Computed values

| crystal | system | method | remark | calculated change in the band gap from the dopants' lattice strain alone [eV] |
|---|---|---|---|---|
| crystalline GaSb (F-43m) containing 6.25 Si_Ga impurities per hundred Ga sites (1.1×10²¹ cm⁻³) | periodic dopants (q = 0), undoped r2SCAN+rVV10 cell | r2SCAN meta-GGA | not checked against measurements; rough, as the carriers share unlike valleys | -0.042 |